Computed values

compound  space group  case  theory  remark  net magnetic moment μ [μ_B/atom]
K2VCl5Br  I4mm  -  r²SCAN  -  0.11
LuVNO  P4/mmm  biaxial ε∥ = +4.5%, (001) plane  PBE0  -  0.00
FeNi9Zn2  P4/mmm  -  PBEsol+SOC  -  0.53
Mn3B4  Immm  -  HLE17  -  1.04
KPrCdSe3  Cmcm  -  HSE  -  0.33
Pd2Ni2Al  I4/mmm  -  GGA-PBEsol  -  0.20
CaFeAgSi2  I-4m2  -  PBEsol+SOC  not the ground state  0.39
SrCoPdO6  P-31m  uniaxial strain ε = -2% along [0001]  GGA-PBEsol  doubtful: a missing or small moment may come from starting with too little spin, or none  0.22
CoSnBr6  R-3  -  HSE  -  0.38
FeGa  Pm-3m  keeping the AgGa lattice  r²SCAN  -  1.51
Hf2VS6  R-3  at 3 GPa  LDA  -  0.11
TiAlTa2O8  I-4  -  r²SCAN  -  0.08
Fe2Ru9Cu  P4/mmm  biaxial ε∥ = +1.5%, (001) plane  v2-sregTM  -  0.11
AcFeO6Br  P312  keeping the AcFeO6I lattice  HSE  doubtful  0.22
Ni7Ge  P-6m2  biaxial ε∥ = +2.4%, (0001) plane  HISS  doubtful: the cell isn't fully relaxed  0.67
MnCo4Te6  R-3  -3% (0001) biaxial strain, out-of-plane dimension fixed  r²SCAN  not the ground state  0.66
TiAu2Ga  P4/mmm  -  WC  -  0.20
europium hydride chloride (EuHCl)  P4/nmm  uniaxial strain ε = -0.5% along [110]  r²SCAN  -  2.33
Mn7Pb  Fm-3m  -  LDA  -  3.03
Fe4Co3PdB4  Amm2  +5.4% shear strain between [100] and [010]  BEEF-vdW  -  0.87
Pd4CoCu3O8  R-3m  -  BEEF-vdW  -  0.12
Fe7Co2Al3  Immm  Immm order with 67% unlike pairs  v2-sregTM  -  1.49
TiFe4In  F-43m  biaxial ε∥ = +0.8%, (111) plane  LDA  doubtful  0.92
KSmS2  R-3m  -  r²SCAN  -  1.25
Mg2ZrCrN4  P2/m  -  PBEsol+SOC  -  0.25
BiTiF6  R-3  +1.5% uniaxial strain along [0001]  r²SCAN  -  0.12
Rb2TiF5  P4/mmm  -  GGA-PBEsol  -  0.12
uranium monoantimonide (USb)  P6_3/mmc  hexagonal wurtzite as starting point  rVV10  -  1.47
MnCoPd2Ge8  I4mm  -  GGA-PBEsol  not the ground state  0.12
La2FeCoO6  R-3  -0.75% uniaxial strain along [0001]  r²SCAN  -  0.50
Fe2CoB2  Immm  at 15 GPa  N12  -  0.66
GdSc2ZnN  P4/mmm  at 7.5 GPa  GGA-PBEsol  -  1.48